DFT results

With mBEEF, we obtain for NaSmSe2 (R-3m) a magnetic moment per atom of 1.25 μB per atom.

With SevenNet-0 (machine-learned potential), we obtain for Sn3Si2 (Imma) (remark: without LO-TO splitting) a maximum zone-center phonon frequency (no LO-TO splitting) of 406 1/cm.

Calculations on K2RuH6 (P-3m1) with DFT-PBEsol yield an onset of the high-absorption region (α ≥ 10/μm) of 2.037 eV, a reflectance (589 nm) of 29.43 %, an index of refraction at 589 nm of 3.234, a k at 589 nm of 0.634, an index of refraction at 193 nm of 1.586 and a k at 193 nm of 1.337.

Calculations on Cs2CdF4 (I4/mmm) with DFT-HSE06 yield a crystal density of 4.982 g/cc, an avg. NN distance r_NN of 2.456 Å, an a-axis length of 4.522 Å, a lattice parameter c of 14.80 Å and a Cd-site bond length averaged over the 6 nearest neighbours of 2.246 Å.

Calculations on NbAu5 (Cmmm) with r²SCAN+SOC yield a density of states within about 0.2 eV of the Fermi energy of 0.796 states/eV per atom.

With PET-OMat-S+D3(BJ) (machine-learned potential), we obtain for Pd3V2S8 (P-3m1) an average volume per atom of 20.8 Å³ per atom.

Calculations on Ti2SSeTe2 (R3m) with r²SCAN+rVV10 yield an a-axis length of 3.578 Å, a lattice parameter c of 39.23 Å, a crystal density of 5.290 g/cc and an avg. NN distance r_NN of 2.592 Å.

Calculations on dhcp Al ((0001) plane strained biaxially by +0.75%) with PET-MAD-S 1.6 (machine-learned potential) (remark: without LO-TO splitting) yield a maximum zone-center phonon frequency (no LO-TO splitting) of 341 1/cm.

Calculations on LaNi2TaO6 (R3) with DFT-r2SCAN yield a Voigt–Reuss–Hill shear modulus of 60.62 GPa, a modulus of elasticity (Hill average) of 159.9 GPa, a second-order elastic constant C11 of 252.7 GPa, a second-order elastic constant C12 of 127.8 GPa and a second-order elastic constant C13 of 97.81 GPa.

Calculations on Pb2ZrTiO6 (Fm-3m) with DFT-r2SCAN (remark: doubtful) yield an electron effective mass of 0.78 m_0.

Calculations on PdZn8 (I4/mmm) with DFT-PBEsol yield an average volume per atom of 13.8 Å³ per atom.

Calculations on Pd6MnNiS8 (P2/m) (uniaxially strained by -0.5% along [100]) with DFT-HSE06 yield a magnetic moment per atom of 0.30 μB per atom.